Task: estimate the GGA-PBEsol result for Zn2Mg2SrBaN4 (Amm2).
Answer: lowest ω_opt(Γ) (< 0 if imaginary) -215.2 cm-1

Task: estimate the r²SCAN result for Fe3TlCd2 (P4/mmm).
Answer: lowest ω_opt(Γ) (< 0 if imaginary) 31.02 cm-1

Task: estimate the HSE result for the lanthanum zinc oxide LaZn3O4 (Pm-3n).
Answer: lowest ω_opt(Γ) (< 0 if imaginary) 62.79 cm-1

Task: estimate the MACE-MPA-0 (machine-learned potential) result for the zirconium iron silicide Zr2FeSi3 (P63/mmc).
Answer: lowest ω_opt(Γ) (< 0 if imaginary) 98.81 cm-1

Q: What does GGA-PBEsol give for intermetallic TaCrPt6 (P-6m2)?
A: The lowest ω_opt(Γ) (< 0 if imaginary) is 62.43 cm-1.

Task: estimate the PET-OMAD-S (machine-learned potential) result for the lanthanum tin telluride La4SnTe4 (C2/m).
Answer: lowest ω_opt(Γ) (< 0 if imaginary) 40.54 cm-1

Q: What does HISS give for Cu6AlGe (P4/mmm)?
A: The lowest ω_opt(Γ) (< 0 if imaginary) is 117.2 cm-1.

Task: estimate the MACE-MPA-0 (machine-learned potential) result for the magnesium indium cobalt chloride MgInCoCl6 (P312).
Answer: lowest ω_opt(Γ) (< 0 if imaginary) 44.11 cm-1